Calculated properties

[PBEsol] K₂TlScBr₆ in Fm-3m, No. 225: electron effective mass = 1.03 m0
[r2SCAN] In2Si2O7 in C2/m, on the lattice of Y2Si2O7: electron effective mass = 0.35 m0
[vdW-DF] Ag₂VNbO₆ in Fm-3m, No. 225: electron effective mass = 0.30 m0
[AM05] AgLi₃H₈N₄ in I-4, No. 82: electron effective mass = 0.50 m0
[r2SCAN] InAlO₃ in R32, No. 155, +0.75% uniaxial strain along [0001]: electron effective mass = 0.29 m0
[PBEsol] Sn2SiGeO8 in Cmmm, at 4 GPa: electron effective mass = 0.24 m0
[PBE] ordered Hf₀.₇₅Zr₀.₂₅O₂ in P-4m2, No. 115: electron effective mass = 1.01 m0
[LDA] Re₃S₄Cl in P-1, No. 2, +3% biaxial strain in the (001) plane: electron effective mass = 1.17 m0
[PBE] Ba₂BiTaO₆ in Pmm2, No. 25 (remark: doubtful): electron effective mass = 1.18 m0
[r2SCAN] lead magnoniobate (Pb₃MgNb₂O₉) in P-3m1, No. 164 (remark: doubtful): electron effective mass = 0.32 m0
[optB88-vdW] ordered In₀.₂₅Ga₀.₇₅Se in Cm, No. 8, -1.6% biaxial strain in the (100) plane: electron effective mass = 0.12 m0
[mBJ] Ga₅ScN₆ in R3, No. 146, on the lattice of Ga5AlN6: electron effective mass = 0.30 m0